First-principles data

r2SCAN on HSE06 geometries run on 4H-SiC (P63mc), Al on Si's site next to Cl on C's site, 4H polytype, charge +1, spin 1/2, on the hexagonal site of C and the hexagonal site of Si, about Cs symmetry, nucleus: C with 4 Si at 1.83 to 1.91 Å, 1.83 Å from the atom with the most spin (remark: in a test radical the isotropic part was over 25% off the all-electron value) finished: ¹³C isotropic hyperfine parameter a_iso = 30.8 MHz, dipolar ¹³C hyperfine coupling constant T (A∥ = a_iso + 2T) = 1.51 MHz
HSE06 hybrid DFT run on diamond (C), substitutional sulfur paired with substitutional beryllium, charge -1, spin 1/2, about Cs symmetry, nucleus: C with 3 C at 1.50 to 1.54 Å and 1 S at 1.78 Å, 1.78 Å from the atom with the most spin finished: ¹³C isotropic hyperfine parameter a_iso = 164 MHz, dipolar ¹³C hyperfine coupling constant T (A∥ = a_iso + 2T) = 9.54 MHz, atomic spin population (Voronoi partitioning) = 0.095 electrons, l = 0 projected spin population in the atom's PAW sphere = 0.022 electrons, site-projected net spin of p character (PAW sphere) = 0.052 electrons
DD-PBE0 on HSE06 geometries run on BN (F4̄3m, no. 216), boron-site carbon paired with boron-site carbon, charge -1, spin 1/2, about C1 symmetry, nucleus: C with 1 C at 1.45 Å and 3 N at 1.47 to 1.49 Å, part of the defect, 1.45 Å from the atom with the most spin (remark: this charge is never the stable one) finished: ¹³C isotropic hyperfine parameter a_iso = -19.6 MHz, dipolar ¹³C hyperfine coupling constant T (A∥ = a_iso + 2T) = -2.96 MHz, atomic spin population (Voronoi partitioning) = 0.005 electrons